First-principles data

According to optB88-vdW//rev-vdW-DF2, the reaction Ru(chd)(CO)3(g) + 2 O2(g) → Ru(s) + C6H6(g) + 3 CO2(g) + H2O(g) (chd: 1,3-cyclohexadiene) (remark: this method missed its lab check, putting depositions too far uphill) has an electronic reaction energy of -9.34 eV, a reaction free energy with each gas at 1 bar (200 °C) of -10.41 eV, a reaction free energy with each gas at 1 bar (300 °C) of -10.63 eV and a reaction free energy with each gas at 1 bar (400 °C) of -10.86 eV.

According to RPBE//rev-vdW-DF2, the reaction Cu(hfac)(vtms)(g) + 1/2 AlH3(N(CH3)3)(g) → Cu(s) + 1/2 AlH2(hfac)(g) + 1/2 Hhfac(g) + vtms(g) + 1/2 N(CH3)3(g) (Hhfac: hexafluoroacetylacetone (enol), hfac: hexafluoroacetylacetonate, vtms: vinyltrimethylsilane, SiC5H12) (remark: this method missed its lab check, putting depositions too far uphill) has an electronic reaction energy of -0.63 eV, a reaction free energy with each gas at 1 bar (200 °C) of -1.49 eV, a reaction free energy with each gas at 1 bar (300 °C) of -1.66 eV and a reaction free energy with each gas at 1 bar (400 °C) of -1.83 eV.

According to RPBE//rev-vdW-DF2, the reaction MoCp2Cl2(g) + CH3OH(g) → Mo(s) + 2 CpH(g) + CO(g) + 2 HCl(g) (remark: this method missed its lab check, putting depositions too far uphill) has an electronic reaction energy of 1.87 eV, a reaction free energy with each gas at 1 bar (200 °C) of -0.73 eV, a reaction free energy with each gas at 1 bar (300 °C) of -1.19 eV and a reaction free energy with each gas at 1 bar (400 °C) of -1.65 eV.

According to RPBE//rev-vdW-DF2, the reaction Ti(N(CH3)2)3Cp(g) + 3/2 (CH3)2NNH2(g) → TiN(s) + CpH(g) + 3/2 HN(CH3)2(g) + 3 CH3NCH2(g) + H2(g) + 1/2 NH3(g) (remark: this method missed its lab check, putting depositions too far uphill) has an electronic reaction energy of -0.18 eV, a reaction free energy with each gas at 1 bar (200 °C) of -4.00 eV, a reaction free energy with each gas at 1 bar (300 °C) of -4.68 eV and a reaction free energy with each gas at 1 bar (400 °C) of -5.36 eV.

At the RPBE//rev-vdW-DF2 level, the reaction Ni(CH2CHCH2)Cp(g) + 3 H2(g) → Ni(s) + 4 C2H4(g) (remark: this method missed its lab check, putting depositions too far uphill) shows an electronic reaction energy of -0.93 eV, a reaction free energy with each gas at 1 bar (200 °C) of -1.04 eV, a reaction free energy with each gas at 1 bar (300 °C) of -1.14 eV and a reaction free energy with each gas at 1 bar (400 °C) of -1.23 eV.

According to rev-vdW-DF2, the reaction Mo((CH3)3CN)2(N(CH3)2)2(g) + 2 SiCl4(g) + 2 H2(g) → MoSi2(s) + 2 CH3C(CH2)CH3(g) + 2 CH3NCH2(g) + N2(g) + 8 HCl(g) (remark: this method missed its lab check, putting depositions too far uphill) has an electronic reaction energy of 8.47 eV, a reaction free energy with each gas at 1 bar (200 °C) of 1.93 eV, a reaction free energy with each gas at 1 bar (300 °C) of 0.73 eV and a reaction free energy with each gas at 1 bar (400 °C) of -0.48 eV.

According to rev-vdW-DF2, the reaction 5 MoOCl4(g) + 26 SiH2I2(g) → Mo5Si3(s) + 5 SiCl4(g) + 13 SiI4(g) + 5 SiO(g) + 26 H2(g) (remark: this method missed its lab check, putting depositions too far uphill) has an electronic reaction energy of -8.84 eV, a reaction free energy with each gas at 1 bar (200 °C) of -17.13 eV, a reaction free energy with each gas at 1 bar (300 °C) of -18.66 eV and a reaction free energy with each gas at 1 bar (400 °C) of -20.21 eV.

At the RPBE//rev-vdW-DF2 level, the reaction 5 AlH3(N(CH3)3)(g) + Ni(CH2CHCH2)2(g) → NiAl3(s) + 2 AlH2(CH2CHCH2)(g) + 5 N(CH3)3(g) + 11/2 H2(g) (remark: this method missed its lab check, putting depositions too far uphill) shows an electronic reaction energy of -1.67 eV, a reaction free energy with each gas at 1 bar (200 °C) of -5.99 eV, a reaction free energy with each gas at 1 bar (300 °C) of -6.82 eV and a reaction free energy with each gas at 1 bar (400 °C) of -7.65 eV.

According to r²SCAN+rVV10//rev-vdW-DF2, the reaction Sc(Me-amd)3(g) + SiH3CH3(g) → ScSi(s) + 3 C2H4(g) + 6 HCN(g) + 11/2 H2(g) + CH4(g) (Me-amd: N,N'-dimethylacetamidinate) (remark: this method missed its lab check, putting depositions too far uphill) has an electronic reaction energy of 15.56 eV, a reaction free energy with each gas at 1 bar (200 °C) of 4.86 eV, a reaction free energy with each gas at 1 bar (300 °C) of 2.97 eV and a reaction free energy with each gas at 1 bar (400 °C) of 1.09 eV.

At the rev-vdW-DF2 level, the overall reaction WCl5(g) + (5/4) N2H4(g) = W(s) + (5/4) N2(g) + 5 HCl(g) (remark: this method missed its lab check, putting depositions too far uphill) shows an electronic reaction energy of 0.44 eV, a reaction free energy with each gas at 1 bar (200 °C) of -2.65 eV, a reaction free energy with each gas at 1 bar (300 °C) of -3.17 eV and a reaction free energy with each gas at 1 bar (400 °C) of -3.69 eV.

According to optB88-vdW//rev-vdW-DF2, the 1:1 reaction of gaseous Co2(CO)8 and SiH2I2 yielding solid Co2Si plus 8 CO and 2 HI in the gas phase (remark: this method missed its lab check, putting depositions too far uphill) has an electronic reaction energy of 6.32 eV, a reaction free energy with each gas at 1 bar (200 °C) of 0.41 eV, a reaction free energy with each gas at 1 bar (300 °C) of -0.71 eV and a reaction free energy with each gas at 1 bar (400 °C) of -1.81 eV.

At the r²SCAN+rVV10//rev-vdW-DF2 level, the reaction Cu(hfac)(cod)(g) + 3/2 [AlI3]2(g) + 7/2 H2(g) → CuAl2(s) + Al(hfac)I2(g) + cod(g) + 7 HI(g) (cod: 1,5-cyclooctadiene, hfac: hexafluoroacetylacetonate) (remark: this method missed its lab check, putting depositions too far uphill) shows an electronic reaction energy of 5.90 eV, a reaction free energy with each gas at 1 bar (200 °C) of 3.45 eV, a reaction free energy with each gas at 1 bar (300 °C) of 3.00 eV and a reaction free energy with each gas at 1 bar (400 °C) of 2.55 eV.

According to optB88-vdW//rev-vdW-DF2, the reaction Ni(EtCp)2(g) + Si2H6(g) → NiSi2(s) + EtCpH(g) + cyclo[C(CHCH3)CHCHCHCH](g) + 3 H2(g) (EtCpH: 1-ethylcyclopentadiene) (remark: this method missed its lab check, putting depositions too far uphill) has an electronic reaction energy of -1.00 eV, a reaction free energy with each gas at 1 bar (200 °C) of -2.84 eV, a reaction free energy with each gas at 1 bar (300 °C) of -3.18 eV and a reaction free energy with each gas at 1 bar (400 °C) of -3.53 eV.

According to rev-vdW-DF2, MoF5(g) + 5/4 N2H4(g) -> MoN(s) + 3/4 N2(g) + 5 HF(g) (remark: this method missed its lab check, putting depositions too far uphill) has an electronic reaction energy of -0.79 eV, a reaction free energy with each gas at 1 bar (200 °C) of -3.08 eV, a reaction free energy with each gas at 1 bar (300 °C) of -3.49 eV and a reaction free energy with each gas at 1 bar (400 °C) of -3.92 eV.

According to optB88-vdW//rev-vdW-DF2, the reaction 5 ScCp3(g) + 3 SiCl4(g) + 27/2 H2(g) → Sc5Si3(s) + 15 CpH(g) + 12 HCl(g) (remark: this method missed its lab check, putting depositions too far uphill) has an electronic reaction energy of 20.14 eV, a reaction free energy with each gas at 1 bar (200 °C) of 14.83 eV, a reaction free energy with each gas at 1 bar (300 °C) of 13.59 eV and a reaction free energy with each gas at 1 bar (400 °C) of 12.42 eV.

At the r²SCAN+rVV10//rev-vdW-DF2 level, the reaction Ni(iPr-dad)2(g) + Al(CH3)3(g) + 3/2 H2(g) → NiAl(s) + 2 iPr-dad(g) + 3 CH4(g) (iPr-dad: 1,4-diisopropyl-1,4-diazabutadiene) (remark: this method missed its lab check, putting depositions too far uphill) shows an electronic reaction energy of -2.59 eV, a reaction free energy with each gas at 1 bar (200 °C) of -3.49 eV, a reaction free energy with each gas at 1 bar (300 °C) of -3.71 eV and a reaction free energy with each gas at 1 bar (400 °C) of -3.92 eV.